[r2SCAN meta-GGA] CuGa2NiRh4 (P4/mmm): nickel site moment = 1.15 μB, rhodium site moment = 0.36 μB
[r2SCAN meta-GGA] YPdPtZn (R3m): unscreened Drude plasma frequency ħω_p = 5.06 eV, lowest principal unscreened plasma frequency = 3.70 eV, position of the lowest plasmon resonance = 12.27 eV, −Re(ε)/Im(ε) at a wavelength of 633 nm = 0.31, solar absorptance αs (opaque) = 36 %, daylight transmission at 10 nm thickness = 34 %
[r2SCAN+rVV10] Au2BiSr2 (P4/mbm): interband ε2 at 0.5 eV = 23, interband ε2 at 0.75 eV = 8.7, interband ε2 at 1 eV = 10, interband ε2 at 1.25 eV = 15, interband ε2 at 1.5 eV = 9.8, interband ε2 at 2 eV = 19
[r2SCAN meta-GGA] Ag3AlSc4 (P4/mmm): shear modulus = 36.4 GPa, modulus of elasticity = 96.0 GPa, Poisson's ratio = 0.32, mass density = 5.56 g cm⁻³, bulk modulus = 87.2 GPa, AU = 1.7
[r2SCAN+U+rVV10] Cu2PdF8 (C2/m): number of electrons in occupied 3d states per Cu atom = 9.1, VBM-referenced center of mass of the occupied Cu 3d partial DOS = -2.38 eV, number of electrons in occupied 4d states per Pd atom = 7.5, VBM-referenced center of mass of the occupied Pd 4d partial DOS = -3.36 eV, number of electrons in occupied 2p states per F atom = 5.6, VBM-referenced center of mass of the occupied F 2p partial DOS = -2.66 eV
[r2SCAN meta-GGA] Mg3Cu4Ga4 (Immm): plasma frequency = 6.01 eV, rms band velocity at the Fermi level = 8.71 ×10⁵ m/s, ρ0λ product = 12.7 ×10⁻¹⁶ Ω m², smallest principal plasma frequency = 5.02 eV, highest plasma frequency ωp in any direction = 6.71 eV, ρλ product along the best axis = 11.1 ×10⁻¹⁶ Ω m²
[r2SCAN+rVV10] IrNi2Se6 (C2/m): width of the energy range where the principal components of Re ε differ in sign = 0.00 eV, absorptive part ε2 of the interband dielectric function averaged from 800 to 2500 nm = 39
[r2SCAN meta-GGA] GeN2SSc4 (P-6m2): Vzz(Ge) = -23.7 ×10²¹ V/m², EFG asymmetry parameter η at the Ge site = 0.00, abs(CQ) for Ge = 112 MHz, highest zero-field quadrupole resonance frequency of the Ge nuclei = 18.7 MHz, Vzz(N) = 0.14 ×10²¹ V/m², EFG asymmetry parameter η at the N site = 0.00